formula  space group  case  theory  E_strain [meV/atom]  direction-averaged in-plane stress σ_ip (positive for tension) [GPa]
NaZn2GaO4  I-42m, #121  under biaxial strain of +2% in the (110) plane  PBEsol+U  4.731  3.495
AlN  Fm-3m  -2.4% biaxial strain in the (001) plane  AM05  16.67  -14.06